Simulation summary

When Ba2LaTaO6 (R-3) is calculated with DFT (PBE), the calculated bandgap energy is 3.7 eV. We ran PW91 on Mn6IrPt (P-6m2) and found that its calculated bandgap energy is 0.0 eV. When GeSiO4 (Cmmm) (+3% biaxial strain in the (001) plane) is calculated with RPBE, the calculated bandgap energy is 2.6 eV. We ran DFT (PBE) on Ti2WAl5 (Pmm2) (under biaxial strain of +2% in the (001) plane) and found that its calculated bandgap energy is 0.0 eV. When Al4Se3S (P3m1) is calculated with HSE06@PBE, the calculated bandgap energy is 1.9 eV. When ordered GaSe0.125S0.875 (P3m1) (at 1 gigapascals) is calculated with HSE06@PBE, the calculated bandgap energy is 2.0 eV. We ran DFT (PBEsol) on ordered AlAs0.75Sb0.25 (R3m) and found that its calculated bandgap energy is 0.6 eV. We ran revTPSS on AgGaOTe (R3m) and found that its calculated bandgap energy is 0.0 eV. Measurements on Y2O3 (cubic, Ia-3) at ambient pressure find a band gap of 5.6 eV. When cubic yttrium(III) oxide (Ia-3) (at 12 gigapascals) is calculated with HSE06@PBE, the calculated bandgap energy is 6.1 eV. When SrMg2N2 (P-3m1) is calculated with DFT (PBE), the calculated bandgap energy is 1.7 eV. When Ge2Bi2STe4 (R3m) is calculated with vdW-DF-C09, the calculated bandgap energy is 0.4 eV. When SrZrO2Te (P4/mmm) is calculated with GW (G₀W₀@PBEsol), the calculated bandgap energy is 2.3 eV.